Computed values

At the DFT (LDA) level, Cd2SSe (P-4m2) shows a calculated band gap of 0.80 eV.
At the DFT (LDA) level, a (111)-oriented vacancy-ordered double perovskite Rb2TiCl6 surface (Fm-3m) (17.1 Å thick layer) shows a calculated band gap of 2.06 eV.
According to DFT (PBE), a (11-20)-oriented C1 S1 Ta2 surface (R-3m) (11.3 Å thick layer) has a calculated band gap of 0.00 eV.
According to DFT (PBE), a (010)-oriented Ge3 Si1 Sn2 surface (Cm) (4.2 Å layer with hydrogen surface passivation) has a calculated band gap of 1.83 eV.
At the hybrid DFT (HSE06) level, a (11-20)-cut slab of Al2 Ca1 Si2 (t ≈ 8 Å, outermost Ca atoms replaced with Sr) shows a calculated band gap of 0.77 eV.
At the r2SCANh level, ordered CdS0.75Se0.25 (Amm2) shows a calculated band gap of 1.81 eV.
According to DFT (r2SCAN), ordered PbSe0.25S0.25Te0.5 (P4/mmm) has a calculated band gap of 0.32 eV.
At the PBE0 level, ordered Ga0.5In0.5LuO3 (R3) shows a calculated band gap of 5.33 eV.
According to DFT (PBEsol), Ir1 Ni1 Si1 (P-62m) has a calculated band gap of 0.00 eV.
According to PW91, a (001)-oriented Al1 Ni1 surface (P213) (4.6 Å thick layer) has a calculated band gap of 0.00 eV. Measurements on bulk Al1 Ni1 (CsCl structure, Pm-3m) find a band gap of 0 eV (metallic, no gap).
According to DFT (PBEsol), a freestanding sheet of As2 Se3 has a calculated band gap of 1.37 eV.
At the DFT (PBEsol) level, a (111)-oriented fluorite-type PtSn2 surface (Fm-3m) (3.8 Å thick layer) shows a calculated band gap of 0.00 eV.